## clean (110) facet of Mo, MoCl5 adsorbed on a full inhibitor layer of pinacolborane (bound by HBpin → BC6H12O2* + ½ H2; 2.6 per nm²), less one molecule per cell,, supercell area of 1.54 nm²
transition-state theory on r2SCAN+rVV10 results
remark: not checked against measurements; with estimated vibrations
log10 of the rate constant of molecular desorption in s⁻¹ (250 °C): -51.9
log10 of the rate constant of molecular desorption in s⁻¹ (400 °C): -36.3
log10 of the rate constant of molecular desorption in s⁻¹ (550 °C): -26.4

## hydroxylated monoclinic HfO2(-111) surface with 2.3 terminal and 2.3 bridging OH groups per nm², (cyclopentadienyl)tris(dimethylamido)hafnium adsorbed, supercell area of 1.31 nm²
transition-state theory on rev-vdW-DF2//r2SCAN+rVV10 results
remark: not checked against measurements
log10 of the rate constant of molecular desorption in s⁻¹ (150 °C): 11.4

## clean (111) facet of Cu, tricarbonyl(1,3-cyclohexadiene)ruthenium adsorbed on a full inhibitor layer of aniline (bound by aniline → C6H6N* + ½ H2; 5.4 per nm²), supercell area of 1.48 nm²
transition-state theory on optB88-vdW//r2SCAN+rVV10 results
remark: not checked against measurements; with estimated vibrations
log10 of the rate constant of molecular desorption in s⁻¹ (150 °C): 12.4

## TiN(100) (clean surface), tricarbonyl(trimethylenemethane)ruthenium adsorbed on a full inhibitor layer of 1-octanethiol (bound by OctSH → C8H17S* + ½ H2; 5.6 per nm²), less one molecule per cell,, supercell area of 1.78 nm²
transition-state theory on optB88-vdW//r2SCAN+rVV10 results
remark: not checked against measurements; its electronic state is in doubt; the reference layer relaxed to a lower form; with estimated vibrations
log10 of the rate constant of molecular desorption in s⁻¹ (150 °C): 11.4
log10 of the rate constant of molecular desorption in s⁻¹ (250 °C): 12.6

## a-SiO2 with an OH site density of 4.1 sites/nm², MoCl5 adsorbed on a full inhibitor layer of octylphosphonic acid (bound by OctPO3H2 + OH* → PC8H18O3* + H2O; 4.1 per nm²), supercell area of 1.45 nm²
transition-state theory on r2SCAN+rVV10 results
remark: not checked against measurements; one patch of a glass that a learned potential made; the slab has a lower form; with estimated vibrations
log10 of the rate constant of molecular desorption in s⁻¹ (250 °C): 12.5

## clean (110) facet of W, H2 adsorbed on a full inhibitor layer of methanethiol (bound by MeSH → CH3S* + ½ H2; 8.1 per nm²), supercell area of 1.48 nm²
transition-state theory on optB88-vdW//r2SCAN+rVV10 results
remark: r2SCAN+rVV10 missed its lab check on layers' densities and losses
log10 of the rate constant of molecular desorption in s⁻¹ (250 °C): 13.0
log10 of the rate constant of molecular desorption in s⁻¹ (350 °C): 13.0
log10 of the rate constant of molecular desorption in s⁻¹ (450 °C): 12.9

## H-terminated Co(0001) with one H atom in every fcc hollow, Mo(CO)6 adsorbed, supercell area of 0.84 nm²
transition-state theory on r2SCAN+rVV10 results
remark: not checked against measurements; another reaction may be faster
log10 of the rate constant of molecular desorption in s⁻¹ (150 °C): 12.3

## amorphous WO3 with 4.1 OH/nm² (model of the native oxide on W), H2 adsorbed on a full inhibitor layer of trimethoxy(propyl)silane (bound by Si(nPr)(OMe)3 + H* → SiC5H13O2* + CH4O; 2.0 per nm²), supercell area of 1.46 nm²
transition-state theory on optB88-vdW//r2SCAN+rVV10 results
remark: r2SCAN+rVV10 missed its lab check on layers' densities and losses; one patch of a glass that a learned potential made
log10 of the rate constant of molecular desorption in s⁻¹ (150 °C): 12.6
log10 of the rate constant of molecular desorption in s⁻¹ (250 °C): 12.6
log10 of the rate constant of molecular desorption in s⁻¹ (350 °C): 12.6
log10 of the rate constant of molecular desorption in s⁻¹ (450 °C): 12.6

## hydroxylated monoclinic ZrO2(-111), with 4.5 bridging OH per nm², carrying the product of Ru(acac)2(CO)2 → Ru(acac)(CO)2* + acac*, H2 adsorbed, supercell area of 1.33 nm²
transition-state theory on rev-vdW-DF2//r2SCAN+rVV10 results
remark: not checked against measurements; the precursor's own reaction is doubtful
log10 of the rate constant of molecular desorption in s⁻¹ (150 °C): 12.7
log10 of the rate constant of molecular desorption in s⁻¹ (250 °C): 12.7
log10 of the rate constant of molecular desorption in s⁻¹ (350 °C): 12.7
log10 of the rate constant of molecular desorption in s⁻¹ (450 °C): 12.7

## Si0.5Ge0.5(100) with Si–Ge dimers each carrying OH on the Si and H on the Ge, the OH alternating sides along the row, HfCl4 adsorbed on a full inhibitor layer of (dimethylamino)trimethylsilane (bound by SiMe3(NMe2) + H* → SiC3H9* + C2H7N; 3.3 per nm²), supercell area of 1.22 nm²
transition-state theory on ωB97M-V//r2SCAN+rVV10 results
remark: not checked against measurements; one random arrangement of the alloy; with estimated vibrations
log10 of the rate constant of molecular desorption in s⁻¹ (150 °C): 12.9

## β-Si3N4(0001) with 6.0 Cl and 6.0 NH per nm², HfCl4 adsorbed, 1.50 nm² cell
transition-state theory on optB88-vdW//r2SCAN+rVV10 results
remark: not checked against measurements
log10 of the rate constant of molecular desorption in s⁻¹ (150 °C): 12.2
log10 of the rate constant of molecular desorption in s⁻¹ (250 °C): 13.0

## OH-terminated wz-CoO(0001), 5.7 bridge-bonded OH per nm², a model for cobalt's native oxide, H2 adsorbed on a full inhibitor layer of 3-hexyne (bound by hexyne + H* → C6H11*; 2.8 per nm²), supercell area of 1.40 nm²
transition-state theory on optB88-vdW//r2SCAN+rVV10 results
remark: r2SCAN+rVV10 missed its lab check on layers' densities and losses; this method nearly closes the oxide's gap
log10 of the rate constant of molecular desorption in s⁻¹ (150 °C): 11.2
log10 of the rate constant of molecular desorption in s⁻¹ (250 °C): 11.2
log10 of the rate constant of molecular desorption in s⁻¹ (350 °C): 11.2
log10 of the rate constant of molecular desorption in s⁻¹ (450 °C): 11.1